Calculated properties

Cu6AsPO8 [P23] by vdW-DF (remark: doubtful) -> electronic DOS in a window of about ±0.4 eV centered on the Fermi energy 0.202 states/eV per atom
hexagonal Li3P [P63/mmc] by DFT-PBEsol -> G_VRH 34.74 GPa, Hill Young's modulus EH 81.25 GPa, c11 100.9 GPa, c12 22.68 GPa, c13 4.16 GPa
Cu2CdSiSe4 [I-4] by PET-OMAD-S (machine-learned potential) (remark: without LO-TO splitting) -> highest optical phonon frequency at Γ 373 cm-1
NbW2Mo3 [Cmm2], biaxial ε∥ = -3%, (010) plane by DFT-r2SCAN -> a 3.082 Å, b 4.624 Å, unit-cell edge length c 13.11 Å, ρ 13.31 g/cm³, mean NN distance 2.655 Å, minimum distance from Mo to its nearest neighbors 2.626 Å
GeHf2C2Sn [P3m1] by MACE-MPA-0 (machine-learned potential) -> formation enthalpy 0.14 eV per atom
LiSbTi2S6 [R3], uniaxial strain ∥ [0001]: +1.5% by PBE0 -> calculated minimum direct band gap 1.975 eV
VWSSe3 [P3m1] by DFT-PBEsol -> total magnetic moment per atom 0.12 Bohr magnetons per atom
MoSb [P63/mmc] by DFT-PBEsol -> electronic DOS in a window of about ±0.2 eV centered on the Fermi energy 0.678 states/eV per atom, ⟨vF⟩ 3.910 10⁵ m/s
ordered W0.25Mo0.75S2 [P-6m2] by DFT-r2SCAN (remark: doubtful: it includes the strain energy of another functional's geometry) -> formation enthalpy -0.95 eV per atom
Sn7ZnO8 [Pmm2], under biaxial strain of -1.5% in the (001) plane, other dimensions fixed by r²SCAN+D3(BJ) -> mean NN distance 2.143 Å, minimum distance from O to its nearest neighbors 1.989 Å, maximum first-shell O–neighbour separation r_max 2.232 Å
FeBN2 [P-6m2] by WC -> electronic DOS g(EF) 0.425 states/eV per atom, ⟨vF⟩ 3.179 10⁵ m/s
brookite TiO2 [Pbca], +1.5% biaxial strain in the (100) plane by DFT-HSE06 -> calculated E_gap 3.91 eV [experimental value: unstrained TiO2 (brookite, Pbca): band gap = 3.0 eV]